Computed values

Q: What does a collision-limit estimate on ωB97M(2)//PBE0-D3(BJ) give for the gas-phase reaction InMe2(NSi2H6) → InMe2 + NSi2H6 (NSi2H6: disilylamido) (remark: not checked against measurements)?
A: The maximum possible log10 k∞ at 200 °C, k∞ in s⁻¹ is -21.0, the maximum possible log10 k∞ at 300 °C, k∞ in s⁻¹ is -13.8 and the maximum possible log10 k∞ at 400 °C, k∞ in s⁻¹ is -8.8.

Q: What does a collision-limit estimate on r2SCAN-D4//PBE0-D3(BJ) give for the gas-phase reaction LaCl2(NHtBu) → LaCl2 + NHtBu (remark: not checked against measurements)?
A: The maximum possible log10 k∞ at 200 °C, k∞ in s⁻¹ is -22.4, the maximum possible log10 k∞ at 300 °C, k∞ in s⁻¹ is -15.1 and the maximum possible log10 k∞ at 400 °C, k∞ in s⁻¹ is -10.0.